NaCuP$_6$O$_{16}$ in #12
functional: DFT (r2SCAN)
mean electron effective mass: 0.67 electron masses

Ge$_2$Bi$_2$Se$_5$ in #164, isolated sheet, layer count 2
functional: r²SCAN+rVV10
mean distance to the nearest neighbour: 2.826 Å
height between the outermost atoms: 29.82 Å
mean spacing of the layers: 16.33 Å

molybdenum(IV) telluride in #187, isolated sheet, layer count 3
functional: r²SCAN+rVV10
remark: doubtful
mean electron effective mass: 0.60 electron masses

Sb$_6$S$_2$Te$_7$ in #12
functional: HSE12
calculated band gap: 0.7 eV